According to PET-OMat-S (machine-learned potential), OsLiF₆ (space group #148) has a volume of 13.9 Å³ per atom. According to HSE06, Al₄Cu (space group #166) has a volume of 15.3 Å³ per atom.